Computed values

Crystal; Symmetry; System; Theory; Thermoelectric power at an electron density of 10¹⁸ cm⁻³ and 300 K for a relaxation time inversely proportional to the density of states [μV K⁻¹]; Seebeck coefficient at 300 K and a hole concentration of 10¹⁸ cm⁻³ with a scattering rate proportional to the density of states [μV K⁻¹]
SbAsTe3; No. 164; temperature: 300, doping: 18; scattering in proportion to the density of states in r²SCAN; -374; 303